Calculated properties

According to DFT (PBEsol), La2Pd2Cu (100) [Immm, #71] (9.1 Å film) has an average nearest-neighbor distance ⟨d_NN⟩ of 2.699 angstrom, a slab thickness d between the centres of the outermost atoms of 6.955 angstrom and a closest atom–atom distance of 2.547 angstrom.
At the r2SCAN meta-GGA level, NbPtSi (110) [Pnma, #62] (6.6 Å film) shows an average nearest-neighbor distance ⟨d_NN⟩ of 2.414 angstrom, a slab thickness d between the centres of the outermost atoms of 5.692 angstrom and a closest atom–atom distance of 2.314 angstrom.